Computed values

| Formula | Space group | Method | Result |
|---|---|---|---|
| rhombohedral AcMg3Bi3 | #148 | r2SCAN+rVV10 | V_zz(Ac) -1.56 ×10²¹ V/m²; EFG asymmetry parameter η at the Ac site 0.00; V_zz(Mg) -0.37 ×10²¹ V/m²; EFG asymmetry parameter η at the Mg site 0.13; absolute value of eQV_zz/h at the magnesium nucleus 1.78 MHz; highest ν_NQR(Mg) 0.532 MHz |
| triclinic BaIrO4 | #2 | r²SCAN | hole effective mass at 36° from the normal to the ac plane 8.8 m₀; hole mass m_h at 41° off the b-axis 28 m₀; hole effective mass m_h* at 34° from [001] 46 m₀ |
| Ta8Nb3W2 | P-1 | r²SCAN | elastic tensor component C24 0.8 GPa; elastic tensor component C25 -2.1 GPa; elastic tensor component C26 1.9 GPa; elastic tensor component C34 4.5 GPa; elastic tensor component C35 -2.2 GPa; elastic tensor component C36 4.0 GPa |
| hexagonal Ag2ZnAl3 | #194 | r²SCAN | N_4d(E_F) of Ag in states/(eV·Ag atom) 0.067; N_3d(E_F) of Zn in states/(eV·Zn atom) 0.010; N_3p(E_F) of Al in states/(eV·Al atom) 0.30 |
| cubic Ba2ZnTaO6 | #225 | r²SCAN | λ_dip (reflectance) 620 nm; reflectance at the dip minimum 0.0 % |
| tetragonal SrMnCoAs2 | #119 | HSE06 | calculated VBM–CBM gap 0.2 eV |
| tetragonal LiBaTe2 | #129 | r2SCAN+rVV10 | volume 31 A^3/atom |
| Sc3RuCu2 | Cmmm | r²SCAN | maximum ρλ over the transport axes 13.1 ×10⁻¹⁶ Ω m² |
| tetragonal HfCuSi2 | #129 | r²SCAN | bulk modulus B_0 143 GPa |
| tetragonal Sc2ZrAlN | #123 | r²SCAN | lightness (L*) 80; redness (a*) -5; CIELAB yellow-blue coordinate b* 2; metric chroma C*_ab 5 |
| tetragonal Nb3VMn4 | #123 | r²SCAN | unscreened free-carrier plasma energy ħω_p 4.06 eV; lowest of the three principal unscreened plasma energies 3.12 eV; ħω of the lowest plasmon 11.74 eV; fraction of incident sunlight absorbed by an opaque specimen 40 %; luminous transmittance of a 10 nm thick film 14 %; width of the hyperbolic region 0.00 eV |
| Ba3Zn2Sb4 | C2/m | r2SCAN+rVV10 | V_zz(Zn) -1.35 ×10²¹ V/m²; EFG asymmetry parameter η at the Zn site 0.44; absolute value of eQV_zz/h at the zinc nucleus 3.97 MHz; highest ν_NQR(Zn) 1.15 MHz |